DFT results

At the r2SCAN level, LaAlNb2O8 (C2) shows a hole effective mass (harmonic mean over directions) of 1.573 mₑ.
According to GLLB-SC, Rb5AgTe3 (P-62m) (under an applied pressure of 2 GPa) has a hole effective mass (harmonic mean over directions) of 1.848 mₑ.